Simulation summary

According to transition-state theory on HSE06-D3(BJ)//r2SCAN+rVV10 with a CCSD(T) cluster correction, the reaction H* + H* → H2(g) (recombinative desorption) at two bonded surface atoms (Si-H and Ge-H) on H-passivated Si(110) (1.25 nm² simulation cell) (remark: r2SCAN+rVV10 missed its lab check on barriers; a higher saddle may lie on the way; other bonds change too; the surface rearranged as it relaxed) has a common logarithm of the reaction rate constant over the barrier (s⁻¹) at T = 400 °C of -5.9, a common logarithm of the reaction rate constant over the barrier (s⁻¹) at T = 600 °C of -1.4, a common logarithm of the reaction rate constant over the barrier (s⁻¹) at T = 800 °C of 1.5 and a common logarithm of the reaction rate constant over the barrier (s⁻¹) at T = 1000 °C of 3.4.

According to transition-state theory on rev-vdW-DF2//r2SCAN+rVV10, the reaction GeH3SiH3(g) → GeH3* + SiH3* (dissociative adsorption; the two halves go to opposite ends of two neighbouring dimers) at whichever two nearby dimer atoms give the lowest path (bare Si and bare Si) on 2×1 reconstruction of the clean Si(001) surface (2.36 nm² simulation cell) (remark: r2SCAN+rVV10 missed its lab check on barriers; other bonds change too) has a lg(k/s⁻¹), adsorbed state → TS, at 800 °C of 10.8 and a lg(k/s⁻¹), adsorbed state → TS, at 1000 °C of 11.1.

At the transition-state theory on HSE06-D3(BJ)//r2SCAN+rVV10 level, the reaction Al-O-H* + Hf(NMe2)4 → Al-O-Hf(NMe2)3* + HNMe2 (next cycle's ligand exchange; following O-H* + AlMe3 → O-AlMe2* + CH4 and then O-AlMe2* + H2O → O-AlMe(OH)* + CH4 and then O-AlMe(OH)* + H2O → O-Al(OH)2* + CH4; the grafted Al is bonded to one O and one OH of the surface) on low-cristobalite SiO2(101) with 4.9 single silanol groups per square nanometre (1.63 nm² simulation cell) (remark: r2SCAN+rVV10 missed its lab check on barriers; a barrierless path may exist; a higher saddle may lie on the way; a lower path may exist; other bonds change too; the products lie above the transition state) shows a lg(k/s⁻¹), adsorbed state → TS, at 100 °C of 4.6, a lg(k/s⁻¹), adsorbed state → TS, at 200 °C of 6.4, a lg(k/s⁻¹), adsorbed state → TS, at 300 °C of 7.5 and a lg(k/s⁻¹), adsorbed state → TS, at 400 °C of 8.3.